Calculated properties

Formula & Case & Functional & Integrated spin magnetization in the atom's Voronoi volume [electrons] & PAW-sphere s spin population of the atom [electrons] & Local p-channel spin population (PAW-sphere projection) [electrons] & Integrated d spin density inside the atomic PAW sphere [electrons] \\
\hline
4H-silicon carbide & B$_{\mathrm{Si}}$-O$_{\mathrm{C}}$ associate, 4H polytype, charge 0, spin 1/2, on the hexagonal site of C and the quasi-cubic site of Si, about Cs symmetry, nucleus: Si with 4 C at 1.88 to 1.90 Å, 3.06 Å from the atom with the most spin, mean of 2 alike & HSE06 & 0.022 & 0.004 & 0.006 & 0.002 \\